Simulation summary

Calculations on neutral V$_{\mathrm{Sb}}$ (site 6 of 6) in Sb$_{6}$SeTe$_{8}$ [P1] (30-atom simulation cell) with HSE yield a theoretical widest gap near the Fermi level of 0.599 eV and a theoretical gap between filled and empty levels of 0.000 eV.